Compound; Symmetry; Method; Remark; ΔH_f [eV/atom]; expt.
rhombohedral Al2GaB6; No. 166; SG4; -; 0.1; -
cubic ZrAuGa; No. 216; PET-OMAD-S (machine-learned potential); -; -0.6; -
hexagonal PtIr2Cu3; No. 187; AM05; doubtful: it includes the strain energy of another functional's geometry; 0.1; -
β-Y2Si2O7; No. 12; mBEEF; -; -3.6; -
YAgAs; P63/mmc; TM; -; -0.7; -
rhombohedral YPdSi2; No. 166; DFT (PBEsol); -; -0.8; -
tetragonal Ta4Mn; No. 87; hybrid DFT (HSE06); -; 0.2; -
orthorhombic TaZr2Mn; No. 71; MACE-MPA-0 (machine-learned potential); -; 0.1; -
BeZn3At8; C2; r2SCAN+rVV10; doubtful: it includes the strain energy of another functional's geometry; -0.7; -
cubic MnAu2Ga; No. 225; DFT (PBEsol); -; -0.1; -
trigonal HfTaNb2C2; No. 156; DFT (r2SCAN); -; -0.7; -
TiTaAlC; P63mc; r2SCAN+SOC; -; -0.8; -
Ga3AlN3As; R3m; optB88-vdW; doubtful: it includes the strain energy of another functional's geometry; -0.4; -
hexagonal Ni6Ge2Si; No. 189; DFT (r2SCAN); doubtful: it includes the strain energy of another functional's geometry; -0.4; -
Hf2Co3Al; R-3m; DFT (r2SCAN); -; -0.4; -
tetragonal TaRhIr2; No. 123; TM; -; -0.7; -
tetragonal CuTi2As3; No. 115; hybrid DFT (HSE06); -; -0.6; -
rhombohedral GaAl3BP5; No. 160; DFT (LDA); doubtful: it includes the strain energy of another functional's geometry; -0.4; -
orthorhombic HfTiVN3; No. 44; DFT (LDA); doubtful: it includes the strain energy of another functional's geometry; -1.8; -
rhombohedral CrB2; No. 166; hybrid DFT (HSE06); -; -0.1; CrB2 (C32, hexagonal, P6/mmm): formation enthalpy -31 kcal/mol
tetragonal NaAuAl2Se4; No. 82; DFT (r2SCAN); -; -0.9; -
tetragonal Zr4PdPt; No. 123; PET-OMat-S (machine-learned potential); -; -0.6; -
rhombohedral GaS; No. 160; r2SCAN+D3(BJ); -; -0.8; GaS (P63/mmc): formation enthalpy -209.2 kJ/mol (298.15 K)
cubic ReFe2In; No. 225; SevenNet-0 (machine-learned potential); -; 0.3; -